Task: estimate the r2SCAN result for a Σ5(210) grain boundary in copper with carbon segregated to interstitial site 3.
Answer: excess volume per unit area 0.511 Å and RA 0.636 fΩ m²

Task: estimate the r2SCAN result for a Σ27(115) CSL boundary in copper with O substituted for the tightly packed Cu atom.
Answer: excess volume per unit area 0.526 Å and RA 1.016 fΩ m²

Q: What does r2SCAN give for a Σ3(111) grain boundary in Ir with B in hole 1, in a 2-fold cell?
A: The excess volume per unit area is 0.630 Å and the RA is 0.45 fΩ m².

Q: What does r2SCAN give for a Σ13(510) W grain boundary with C at interstitial site 1?
A: The excess volume per unit area is 0.334 Å and the RA is 1.402 fΩ m².